First-principles data

## orthorhombic Al4 Ir1 Pt1 Sc2 in #38
r2SCAN results
B_0: 123 GPa

## monoclinic C11H13NO in #4
r²SCAN+rVV10 results
electron effective mass along b: 1.1 m_e
m_e* (18° from [101]): 2.3 m_e
m_e* (11° from [10−1]): 11 m_e